LaMg$_{2}$Au$_{2}$Ge$_{2}$ in R$\bar{3}$m
functional: r²SCAN
field gradient Vzz (Au): 12.4 ×10²¹ V/m²
field gradient's asymmetry (Au): 0.00
quadrupole coupling size (Au): 164 MHz
highest NQR line (Au): 82.0 MHz

LiCaTlPb in F$\bar{4}$3m
functional: r²SCAN
states at Fermi level with spin-orbit coupling: 0.05 per eV per atom

Sn5TeS4 in C2/m, electrons
functional: HSE06+SOC
Seebeck coefficient at 300 K (doping 1e+21 per cm³): -33 μV/K

Ca$_{2}$Cu$_{3}$Zn in Fmmm
functional: r²SCAN
daylight through a 10 nm film: 40 %

AgIrF$_{7}$ in Pnma, 193Ir nuclear gamma resonance (NGR) spectrum
functional: r²SCAN
quadrupole splitting (Ir): 4.20 mm/s
field gradient Vzz (Ir): 27.2 ×10²¹ V/m²
field gradient's asymmetry (Ir): 0.02

chalcopyrite ZnSiSb$_{2}$, H interstitial
functional: DD-RSH-CAM
transition level above valence band (+1/-1): 0.28 eV
transition level below conduction band (+1/-1): 0.80 eV

amorphous In2O3, P on In's site, mean over sites
functional: r²SCAN
remark: the same calculation in HSE06 failed its lab check; a learned potential made the glass; only 1 of 6 sites gave a value
transition level above valence band (+2/0): 1.77 eV

cesium dodecachlorododecaborate in R$\bar{3}$, evaluated at temperature T = 300 K
functional: r²SCAN
four phonon percent of heat carrying phonons scattering: 20
tunnelling percent of conductivity: 45